Calculated properties

CuBC4N4 (P-43m, No. 215)
functional: DD-RSH-CAM
computed largest energy gap near the Fermi level: 7.312 eV
computed occupied-unoccupied gap: 7.312 eV

HgZn3SSe3 (P1)
functional: DFT-HSE06
computed largest energy gap near the Fermi level: 1.541 eV
computed occupied-unoccupied gap: 1.541 eV